- rutile MnF2 (P42/mnm): r2SCAN+rVV10 (remark: with HSE06's ε∞) NAC-corrected ω_max at Γ 516 1/cm
- rock-salt MnO (Fm-3m): DFT (PBE) NAC-corrected ω_max at Γ 427 1/cm; vs measured: zone-centre LO phonon = 552 cm⁻¹ (infrared reflectivity oscillator fit)
- rock-salt SrSe (Fm-3m): hybrid DFT (HSE06) NAC-corrected ω_max at Γ 201 1/cm, longitudinal-optical (LO) phonon frequency at the Brillouin zone center 201 1/cm; vs measured: zone-centre LO phonon = 201 cm⁻¹
- zinc-blende CdTe: hybrid DFT (HSE06) NAC-corrected ω_max at Γ 163 1/cm, longitudinal-optical (LO) phonon frequency at the Brillouin zone center 163 1/cm; vs measured: zone-centre LO phonon = 169 cm⁻¹ (cubic, 298 K, Raman scattering)
- γ-CuBr: hybrid DFT (HSE06) NAC-corrected ω_max at Γ 158 1/cm, longitudinal-optical (LO) phonon frequency at the Brillouin zone center 158 1/cm; vs measured: zone-centre LO phonon = 161 cm⁻¹ (zincblende)
- Cs2AgBiBr6 (Fm-3m): DFT (PBE) NAC-corrected ω_max at Γ 161 1/cm
- PtSe2 (platinum selenide) (P-3m1): vdW-DF-cx (remark: the same as without the splitting, since it is a metal in vdW-DF-cx) NAC-corrected ω_max at Γ 215 1/cm
- perovskite CuKF3 (I4/mcm): r2SCAN+D4 (remark: with HSE06's ε∞) NAC-corrected ω_max at Γ 570 1/cm
- orthorhombic PdSe2: HSEsol NAC-corrected ω_max at Γ 288 1/cm
- Al2ZnO4 spinel: r2SCAN, harmonic NAC-corrected ω_max at Γ 830 1/cm
- 2H-WSe2: HSEsol NAC-corrected ω_max at Γ 324 1/cm
- tetragonal Na3PS4 (P-421c): DFT (r2SCAN) NAC-corrected ω_max at Γ 562 1/cm
- ZnCo2O4 (Fd-3m): revPBE+D3 NAC-corrected ω_max at Γ 692 1/cm
- Ti3GeC2 MAX phase: optB88-vdW (remark: the same as without the splitting, since it is a metal in optB88-vdW) NAC-corrected ω_max at Γ 659 1/cm
- tetragonal Na3SbS4 (P-421c): DFT (LDA) NAC-corrected ω_max at Γ 391 1/cm
- CdSiP2 (I-42d): revPBE+D3 NAC-corrected ω_max at Γ 522 1/cm